First-principles data

We ran HSE on Mg2PtAl (11-20) (P63/mmc, hexagonal) (10.9 Å film) and found that its calculated band gap is 0.00 eV.
We ran r2SCAN+D3(BJ) on La incorporated on the Sc sublattice (LaSc) in ScSb3S6 (P21/m, monoclinic) (1 in 4) and found that its substitution energy is -1.09 eV.
When Ba3CaTe3Se (Amm2) is calculated with HSE, the volume is 39.2 Å³ per atom.
When VMo (P4/nmm, tetragonal) is calculated with MS-B86bl, the density of states within about 0.2 eV of the Fermi level is 0.745 states/eV per atom and the mean Fermi velocity is 5.640 10⁵ m/s.
We ran HSE on AuAg5Zn6 (100) (C2/m, monoclinic) (6.8 Å film) (remark: doubtful: the k-mesh, or the interpolation on it, may be too coarse) and found that its work function is 4.57 eV.
When Cu3Al4 (11-20) (R-3m, rhombohedral) (7.0 Å film) is calculated with GGA-PBEsol, the surface energy is 1.29 J/m².
When CsInBr3 (Fm-3m) is calculated with HSE, the lattice constant a is 11.63 Å, the density is 4.112 g/cm³, the mean distance to the nearest neighbour is 3.024 Å and the shortest distance between two atoms is 2.698 Å.
We ran HSE12s+SOC on a (001) film of Lu2ZrO5 (about 11 Å thick (on the ordered crystal's own axes), with Y for the outermost Lu) and found that its calculated band gap is 4.61 eV.
We ran SCAN+rVV10 on InGa5P6 (P2, monoclinic) and found that its calculated widest gap near the Fermi level is 1.738 eV and its calculated gap between filled and empty levels is 1.738 eV.
When Ti incorporated on the Cu sublattice (TiCu) in CuCNS (P63mc, hexagonal) (1 in 8) is calculated with TASK, the net spin moment of the cell is 3 μB and the largest spin moment on one atom is 1.792 μB.
We ran LDA on LaAgOSe (100) (P4/nmm, tetragonal) (10.2 Å film) and found that its ionization potential is 3.97 eV.
When the (001) surface of LaO3 (Cmcm) (8.3 Å film) is calculated with r2SCAN+SOC (remark: doubtful: it includes the strain energy of another functional's geometry), the surface energy is 0.64 J/m².